Calculated properties

According to WC, hexagonal MnK$_6$Te$_4$ [#186] has a maximum spin magnetic moment on a single atom of 4.379 Bohr magnetons.